Simulation summary

Within r2SCAN+rVV10, the reaction GeH4(g) → GeH3* + H* (dissociative adsorption) at the two atoms of one dimer (bare Si and bare Si) on clean Si0.5Ge0.5(001)-2×1 (2.46 nm² cell) (remark: one random arrangement of the alloy) is found to have a Ge–Si distance for the bond formed in the reaction, in the product of 2.37 angstrom and a H–Si distance for the bond formed in the reaction, in the product of 1.49 angstrom.
Within harmonic transition-state theory on r2SCAN+rVV10//rev-vdW-DF2, the reaction Al(CH3)3* + MoF6* → Al(CH3)3F* + MoF5* on Mo(321) (remark: the same calculation in rev-vdW-DF2 missed its lab check on barriers; a bond is so stretched that an adsorbate may be little more than its pieces; only an estimate, as no saddle converged; a reactant or product has no intact minimum) is found to have a log10 of the site-normalized backward rate constant in s⁻¹ at unit coverages, 300 °C of -0.9.
A Ga atom (neighbours O at 1.84, 1.84 and 1.94 Å; nearest metal Ga at 3.14 Å; 1.8 Å from the defect) with the most spin in its sphere at an O vacancy (charge +1; the missing O was bonded to 2 In and 1 Ga; nearest metals Ga at 1.8 Å, In at 2.5 Å, In at 2.5 Å, Zn at 2.9 Å and Ga at 3.0 Å) in a-InGaZnO (In:Ga:Zn = 2:3:1) was studied in DFT-r2SCAN (remark: not checked against measurements; a learned potential made the glass; it may ionize in a larger cell; this method's Ga and In couplings were 30 to 70% too small in two measured radicals; the isotropic part lacks core polarization; this form is never the stable one in HSE06), where its A_iso(⁶⁹Ga) equals 2572 MHz, its smallest-magnitude principal value of the ⁶⁹Ga hyperfine tensor equals 2510 MHz, its principal ⁶⁹Ga hyperfine coupling constant of intermediate magnitude equals 2513 MHz and its principal ⁶⁹Ga HFCC (largest in magnitude) equals 2693 MHz.
The reaction NH2* + triazole → C2H2N3* + NH3 (triazole = 1,2,4-triazole) on amorphous Si3N4, surface groups: 4.3 NH2/nm² + 4.3 NH/nm² (1.16 nm² cell, gas at 10 Pa) was studied in transition-state theory on HSE06-D3(BJ)//r2SCAN+rVV10 (remark: not checked against measurements; its edge-sharing tetrahedra may be unusually reactive; one patch of a glass that a learned potential made; the slab has a lower form), where its Arrhenius desorption energy E_des of the gaseous product, T = 250 °C equals 0.34 eV and its common logarithm of k_des in s⁻¹ for the volatile product at 250 °C equals 11.5.
MoO2Cl2 on an unpassivated rutile TiO2(110) surface (coverage 0.87 per nm², intact) was studied in r2SCAN+rVV10 (remark: at best metastable, as a reacted form is lower in r2SCAN+rVV10), where its Q_Bader(adsorbate), net equals -0.05 e and its VL shift upon adsorption equals 0.50 eV.
gaseous Rh(NMe2)3 (name: tris(dimethylamido)rhodium) was studied in ωB97M-V//ωB97X-D3(BJ) (remark: not checked against measurements; a structure keeps a stray imaginary mode), where its adiabatic ionization energy (AIE) equals 6.84 eV.
Within DFT-HSE06, a vacancy–N defect pair (V(C)–N(C)) in 4H-CSi (in its lowest form at each charge) (remark: not checked against measurements) is found to have a (0/−1) acceptor level above the valence band of 2.15 eV, a dε(0/-1)/dP, referenced to the VBM of 6 meV/GPa and a pressure dependence of the (0/-1) level depth below EC, d(EC − ET)/dP of -4 meV/GPa.
HF2⁻-induced Si–O scission of SiF3-OSi(NH2)3 (SiON cluster model) in water (3 further explicit waters, etchant at 1 mol/L, an alternative to the lowest path found, associative path) was studied in ωB97M-V/SMD//B3LYP-D4 (remark: this method missed its lab check; rough, as a constrained structure stands in for a saddle), where its ΔG‡(25 °C, largest rise from reactants or any earlier minimum) equals 64.3 kJ mol⁻¹.
wurtzite AlN with 8.33% Mg and 8.33% Si on the cation sublattice ((0001) film at -3% biaxial strain, one quasi-random Al40Mg4Si4N48 cell) was studied in DFT-r2SCAN (remark: the same calculation in r2SCAN+rVV10 missed its lab check), where its ion-clamped dielectric constant perpendicular to c equals 4.14 and its high-frequency dielectric constant parallel to the c axis equals 4.41.
Within r2SCAN + T-matrix and Boltzmann transport, Co on Mg's site in MgO in Fm-3m (charge +1, no free-carrier scattering, 1e20 defects/cm³) (remark: this method missed its lab check on dopants that give free carriers; the defect's scattering is probably a little low) is found to have a κ_lat(200 K) of 73.0 W/(m·K), a κ_lat(400 K) of 34.9 W/(m·K) and a κ_lat(600 K) of 22.4 W/(m·K).
Within rev-vdW-DF2, the RhH(PF3)4* → RhH(PF3)3* + PF3* reaction on silicon-terminated MnP-type RhSi(011) (axes b < a < c) (remark: this method puts whole depositions too far uphill) is found to have a ΔEr (each adsorbed species calculated separately) of -2.32 eV.
Within PBE0-D3(BJ)//ωB97X-D3(BJ), Cl-atom loss on electron ionization of gaseous SO2Cl (products: SO2⁺ + Cl + 2 e⁻) (remark: not checked against measurements) is found to have a minimum energy thermochemically required for the reaction at 0 K of 12.97 eV.
a Si dangling bond (backed by three Si) with As in place of the Si near the interface of SiO2 on Si0.75Ge0.25(001) strained to Si (0.8 Å into the Si0.75Ge0.25 from interface 2) was studied in DFT-HSE06 (remark: one site in one model), where its spin-only total magnetic moment of the supercell, charge state 0 equals 0.00 μ_B, its length of the shortest bond formed by the As atom, with Si, charge state 0 equals 2.42 angstrom and its net atomic charge on the As atom from IAO population analysis, charge state 0 equals -0.16 e.
A Ca interstitial (Ca(i)) in monoclinic indium gallium zinc oxide InGaZnO4 in P2/m, No. 10 (with its cations ordered, in the lowest form on its migration path) was studied in DFT-PBEsol (remark: a rival form or path lies close; not checked against measurements), where its charge-state +2 relaxation volume, Fermi level pinned to the valence band edge equals 28.0 Å³ and its V_rel (q = +2, EF = CBM) equals 34.7 Å³.
F interstitial in amorphous In-Ga-O (In:Ga = 3:1) (at a site where it rests at charge -1 as a fluoride ion, with F bonded to In at 2.25 Å, In at 2.36 Å, In at 2.37 Å, Fermi level at the conduction band minimum, against ½F2) was studied in DFT-r2SCAN (remark: a learned potential made the glass; not checked against measurements; one site in one model), where its formation energy in charge state -1 equals -2.83 eV.
Within scalar-relativistic LDA, the isolated neutral P–Nb diatomic system (lowest electronic state found, relative to the separate atoms) (remark: not checked against measurements) is found to have an interaction potential at an internuclear distance of 0.5 Å of 1165.4 eV, an interaction potential at an internuclear distance of 0.6 Å of 659.8 eV, an interaction potential at an internuclear distance of 0.7 Å of 405.8 eV, an interaction potential at an internuclear distance of 0.8 Å of 260.5 eV, an interaction potential at an internuclear distance of 0.9 Å of 167.7 eV and an interaction potential at an internuclear distance of 1 Å of 106.7 eV.
gaseous CoH⁻ (quartet, anion of: cobalt monohydride) was studied in ωB97X-D3(BJ) (remark: a ground state's spin is unsure), where its Co partial atomic charge (Hirshfeld) equals -0.74 e, its H partial atomic charge (Hirshfeld) equals -0.26 e, its integrated spin density on the Co atom (Hirshfeld partitioning) equals 2.90 and its integrated spin density on the H atom (Hirshfeld partitioning) equals 0.09.
Within r2SCAN+rVV10//rev-vdW-DF2, CH3CH2CH2 on Co(0001) (remark: the same calculation in rev-vdW-DF2 missed its lab check) is found to have a reaction energy of formation from gaseous CH4 and gaseous H2 of 1.55 eV.
Within LAK with a full core hole on r2SCAN geometries, an O atom (neighbours Ga at 1.89 Å (which has 4 O), Ga at 2.11 Å (5 O), In at 2.16 Å (5 O), Zn at 2.17 Å (4 O); 1.68 Å from the defect) at an O vacancy (charge +2; the missing O was bonded to 1 In, 1 Ga and 1 Zn; nearest metals Zn at 2.0 Å, Ga at 2.5 Å, In at 2.5 Å, Zn at 3.2 Å and Ga at 3.6 Å) in amorphous In-Ga-Zn oxide (In:Ga:Zn = 4:2:3) (1 eV broadening, energy scale calibrated to ZnO's measured peak) (remark: such values missed their lab check; a learned potential made the glass) is found to have an O K-edge absorption threshold (taken at a cross-section of 0.25 Mb) of 532.52 eV, an E_centroid (O K-edge XAS, 528–548 eV) of 538.31 eV, an energy position of peak 1 of 2 in the O K-edge X-ray absorption near-edge structure of 534.1 eV and a position of the 2nd of 2 oxygen K-edge absorption peaks of 537.6 eV.
Within r2SCAN+rVV10, Zn-doped GaN in the planar-constrained layered hexagonal phase (18.8% cation substitution, compensating vacancies at 6.25% of N sites) (stress-free, one quasi-random Ga39Zn9N45 cell) (remark: not checked against measurements) is found to have an a-axis length of 3.351 angstrom and a c-axis length of 4.598 angstrom.
Within optB88-vdW//rev-vdW-DF2, C2H2 adsorbed on the NiSi (010) facet terminated by nickel and silicon (b axis shortest, c axis longest) (remark: the same calculation in rev-vdW-DF2 missed its lab check on binding energies) is found to have a ΔG_ads (harmonic approximation, 200 °C, 10 Pa) of -1.40 eV, a ΔG_ads (harmonic approximation, 300 °C, 10 Pa) of -1.14 eV and a ΔG_ads (harmonic approximation, 400 °C, 10 Pa) of -0.88 eV.
Within optB88-vdW//r2SCAN+rVV10, the reaction Hf(NEtMe)4 → Hf(NEtMe)3* + NEtMe* (Hf(NEtMe)4 = tetrakis(ethylmethylamido)hafnium) on W(110) with a (2×1) array of threefold-coordinated O adatoms at a coverage of 0.5 ML (1.13 nm² cell) (remark: not checked against measurements) is found to have a ΔEr for forming the adsorbed products from the non-interacting reactants of -3.19 eV.
the gas-phase reaction BCl2(NEt2) → BCl2(NHEt) + C2H4 was studied in transition-state theory on r2SCAN-D4//PBE0-D3(BJ) (remark: not checked against measurements), where its log10 k∞ (s⁻¹) at 200 °C equals -21.2, its log10 k∞ (s⁻¹) at 300 °C equals -14.9 and its log10 k∞ (s⁻¹) at 400 °C equals -10.6.
Within r2SCAN on r2SCAN+rVV10 geometries, the reaction P=O + NH3 → P(NH2)-OH of one molecule with one P=O bond in Si32P4O74 model of phosphosilicate glass with one phosphorus atom per eight silicon atoms (at one 1.45 Å bond picked for a low transition state, with the attacked P bonded to 4 O, and the double bond's O to 1 P) (remark: barely checked against measurements; the glass is a bond-switching model; other bonds change too; probably about 0.2 eV too low, to judge by coupled cluster on molecules; includes the molecule's move from another atom, where it may react more easily) is found to have a ΔE‡ relative to the molecule's lowest minimum beside the bond of 1.63 eV.
Within r2SCAN ΔSCF on r2SCAN+rVV10 geometries, a surface Ti atom (bonded to 8 Si, and to C of the adsorbate; level with the adsorbate-free surface's top heavy atom) beside reacted GaEt3 (split into C4H10Ga (on Si and Ti) and C2H5 (on Si and Ti)) on clean C54-TiSi2(001) slab (coverage 0.64 per nm²) (remark: its lab check passed, but had no case like this; the thin slab distorts; the surface is metastable, as it has a lower form; other products may be lower) is found to have a Ti 2p3/2 core-level shift with respect to the substrate line of 0.39 eV, an initial-state component of the Ti 2p3/2 binding energy shift with respect to the substrate line of 0.72 eV and a final-state relaxation term in BE(Ti 2p3/2) − BE(substrate Ti 2p3/2) of -0.33 eV.
the reaction 2 TiAl(s) + TiCl4(g) → TiAl2(s) + 2 TiCl2(s) was studied in rev-vdW-DF2 (remark: this method missed its lab check, putting depositions too far uphill), where its reaction energy without zero-point or thermal corrections equals -1.79 eV, its ΔG_rxn (200 °C, each gas at 1 bar) equals -0.57 eV, its ΔG_rxn (300 °C, each gas at 1 bar) equals -0.33 eV and its ΔG_rxn (400 °C, each gas at 1 bar) equals -0.10 eV.
the reactant complex of the gas-phase ligand exchange WH2Cp2 + Zn(C2H5)2 → WH(C2H5)Cp2 + ZnH(C2H5) (singlet) was studied in ωB97X-D3(BJ), where its relative entropy at 298 K and 1 bar (vs. separated reactants) equals -191.7 J/(mol K), its length of the additional W-Zn bond between the two reactants equals 2.97 angstrom, its W-Zn MBO (additional reactant–reactant bond) equals 0.23, its length of the additional H-Zn bond between the two reactants equals 2.06 angstrom, its H-Zn MBO (additional reactant–reactant bond) equals 0.17 and its total Hirshfeld charge of the reactant 1 fragment equals 0.26 e.
Within ωB97M-V/C-PCM//B3LYP-D4, the aqueous cleavage of the Ge-O bond of Ge(OH)F2-OGe(OH)3 (a cluster model of GeO2) by HF (3 further explicit waters, etchant at 1 mol/L, associative path) (remark: this method missed its lab check; in ωB97M-V/SMD it lies below a neighboring minimum, so is no barrier from that side) is found to have a Gibbs free energy difference ΔG at 25 °C of transition state 1 (Ge-F formation accompanied by H transfer) with respect to the sum of the isolated reactants of 17.0 kJ mol⁻¹, a ΔG(separated reactants → H-transfer TS3) at 25 °C of -15.4 kJ mol⁻¹ and a fourth transition-state free energy with respect to infinitely separated reactants (hydrogen transfer, 25 °C) of -0.2 kJ mol⁻¹.
a freestanding ZrO2 membrane with (100) faces and 6 cation layers, derived from the monoclinic P21/c polymorph (with 1 HF taken up on each face per 28 Å² cell) was studied in LDA on r2SCAN+rVV10 geometries (remark: not checked against measurements; sensitive to the arrangement of H), where its vacuum-level difference ΔE_vac between the two sides (absolute value) equals 0.00 eV.
Within HSE06 (relaxed in HSE06), interstitial Cl in amorphous In-Ga-Zn oxide (In:Ga:Zn = 3:1:1) (at a site where it rests at charge -1 as a chloride ion, with Cl bonded to In at 2.66 Å, In at 2.77 Å, Fermi level at the conduction band minimum, against ½Cl2) (remark: a learned potential made the glass; not checked against measurements; one site in one model; includes a lasting rearrangement of the glass) is found to have a formation energy in charge state -1 of -0.93 eV.
Within PBEsol on HSE06 geometries, a missing In atom (V(In)) in zinc-blende InP in F-43m, No. 216 (charge 0, spin 1/2, about Cs symmetry) (remark: a lower, rearranged state exists; the state is in doubt) is found to have a total indium spin population of 0.60 electrons and a total phosphorus spin population of 0.40 electrons.
Within ωB97M-V/C-PCM//B3LYP-D4, the aqueous cleavage of the Si-N bond of Si(NH2)3-NHSiH3 (a cluster model of silicon nitride) by H2O2 (keeping its O-O bond) (3 further explicit waters, etchant at 1 mol/L, associative path) (remark: this method missed its lab check) is found to have a relative free energy of the product complex (PC) at 25 °C, with the sum of the isolated reactants set to zero of -29.3 kJ mol⁻¹.